We ran r2SCAN with a full core hole on an O atom (neighbours Ga at 1.83 Å (which has 4 O), Ga at 1.86 Å (5 O), In at 2.16 Å (6 O)) in amorphous InGaO_x (In/Ga = 1/1) (undefected host, quenched structure no. 6, broadening width 1 eV, energies corrected to reproduce the experimental peak in ZnO) (remark: such values missed their lab check; a learned potential made the glass) and found that its O K-edge absorption onset at a cross section of 0.25 Mb is 532.77 eV, its center of mass of the O K-edge XAS spectrum between 528 and 548 eV is 538.58 eV, its O K-edge XANES peak energy (peak 1 of 3) is 534.8 eV, its O K-edge photoabsorption peak location (no. 2 of 3) is 536.8 eV and its O K-edge XANES peak position (peak 3 of 3) is 540.1 eV.
When the etch step (*O)Si(OH)3 + H2O(g) → *OH + Si(OH)4(g) (H2O breaking the last Si-O back bond; once the site has reacted with 2 H2O) on amorphous SiO2 surface bearing 1.4 free OH groups per square nanometer (four-coordinate Si site, Si-O = 1.61/1.63/1.63/1.63 Å in the initial state, 1.63 Å bond dissociates, 1.45 nm² periodic cell) is calculated with HSE06-D3(BJ)//r2SCAN+rVV10 with a ωB97M-V cluster correction (remark: not checked against measurements; one patch of a glass that a learned potential made; one site of one small amorphous model; the reference surface relaxed to a lower form; the surface is metastable, as it has a lower form), the pre-reaction adsorption energy (negative = favorable) is -0.66 eV, the relative energy of the separated products (separated reactants = 0) is 0.95 eV, the reaction energy before product desorption (relative to isolated reactants) is -0.18 eV and the E_des of the gaseous product is 1.13 eV.
When a Ga atom (bonded to 4 O at 1.80 to 1.89 Å) (the 2nd highest in coupling of 3 such) in amorphous GaZnO_x (Ga/Zn = 5/1) (sample 5, generated by quenching, no defect introduced) is calculated with LAK on r2SCAN geometries (remark: such values missed their lab check; a learned potential made the glass; the sign means little, as η is near 1), the ⁷¹Ga quadrupolar coupling constant C_Q is -17.5 MHz.
We ran ωB97X-D3(BJ) on the reactant complex (RC) for the ligand-exchange reaction Al(C2H5)2Cl + Zn(C2H5)2 → Al(C2H5)3 + Zn(C2H5)Cl in the gas phase (S = 0) and found that its Zn–Cl separation for the bond created by the reaction is 4.21 Å and its Mayer bond order of the new Zn–Cl bond made by the reaction is 0.00.
We ran r2SCAN+rVV10 on the reaction Sn-O + NH3 → Sn-NH2 + H-O of one molecule with one Sn-O bond in SnO2 in the amorphous state (Sn–O site (2.04 Å, chosen for a low product energy), transition state: attacked Sn bonded to 6 O, leaving O to 2 Sn, angle 141° relative to the bond) (remark: a learned potential made the glass; other bonds change too) and found that its interatomic distance from the attacked Sn center to the leaving-group O is 4.09 Å, its r(Sn_attacked–N_molecule) is 2.03 Å, its r(N_mol···H_transferred) is 1.54 Å and its O···H distance (leaving atom to transferred atom) is 1.01 Å.
We ran ωB97M-V/SMD//B3LYP-D4 on the aqueous cleavage of the Si-Si bond of SiF-Si at a corner of a ten-atom cage cut from silicon and capped with H, as on a (111) face (a cluster model of silicon) by water (helped by H3PO4) (with 3 extra explicit water molecules and 1 M etchant, via an associative route) (remark: this method missed its lab check) and found that its Gibbs energy of activation at 25 °C taken as the largest increase from the reactants or any preceding minimum is 107.0 kJ mol⁻¹, its log10(k_Eyring/s⁻¹) per bond at 25 °C with 1 mol/L etchant is -6.0 and its dilute-limit log k at 25 °C (k = second-order Eyring rate constant per bond in M⁻¹ s⁻¹) is -6.0.
When an In atom (bonded to 6 O at 2.13 to 2.24 Å) in In-Ga-Zn oxide (amorphous, 3:1:1 metal atomic ratio) (sample 8, generated by quenching, no defect introduced) is calculated with r2SCAN with semicore states (remark: such values missed their lab check, which had only other elements; a learned potential made the glass), the ¹¹⁵In quadrupole coupling C_Q (eQV_zz/h) is 175 MHz.
We ran r2SCAN ΔSCF on the metal atom (of those within 4 Å) whose 1s level changes most at interstitial H (charge +1) in amorphous InGaO_x (In/Ga = 3/1) (remark: not checked against measurements; a learned potential made the glass; some sites aren't minima in HSE06; some sites include a lasting rearrangement of the glass) and found that its 1-standard-deviation spread of the Ga 2p XPS chemical shift over the 8 sites at which that atom is gallium is 0.23 eV.
When the Si_{Hf}-W_{Hf} complex in monoclinic hafnium dioxide (most stable configuration of each charge state) is calculated with DD-r2SCAN (remark: the supercell may bias an open shell's anisotropy; not checked against measurements), the lowest eigenvalue of the elastic dipole tensor in charge state 0 (positive for lattice expansion) is -20.5 eV, the intermediate eigenvalue of the elastic dipole tensor in charge state 0 (positive for lattice expansion) is -0.4 eV and the P_1 in the 0 charge state (elastic dipole principal values ordered P_1 ≥ P_2 ≥ P_3, positive for dilatation of the crystal) is 2.0 eV.
We ran LAK on r2SCAN geometries on an O atom (bonded to 2 In and 1 Ga; 3.30 Å from the defect) (the lower in coupling of 2 such) at an O vacancy (charge 0; the missing O was bonded to 2 In and 1 Ga; nearest metals In at 1.5 Å, Ga at 1.7 Å, Zn at 2.5 Å, In at 2.7 Å and Ga at 3.0 Å) in amorphous InGaZnO4 of low density (4.75 g/cm³) (remark: such values missed their lab check; a learned potential made the glass; includes a lasting rearrangement of the glass) and found that its C_Q(¹⁷O) is 4.06 MHz.
We ran spin-polarized r2SCAN+rVV10 on geometries relaxed without spin on a short-circuited Ti(0001)/Hf0.5Zr0.5O2(001)/Ti(0001) capacitor with a polar Pca2_1 film (8 cation planes thick, ordered alloy, hcp Ti strained to fit the film, abrupt single-domain model, polarization counted from cubic fluorite, polarized from bottom to top, with one O moved from the film's outermost layer into the electrode at the top interface, one per 79 Å², neutral cell) (remark: the same calculation in r2SCAN+rVV10 missed its lab check; the film became distorted at an interface) and found that its energy to transfer that O atom into the electrode is -0.56 eV.
When the gas-phase dissociation ScCl2(NMe2) → ScCl(NMe2) + Cl is calculated with CCSD(T)//ωB97X-D3(BJ) (remark: not checked against measurements), the BDE at 0 K is 5.44 eV.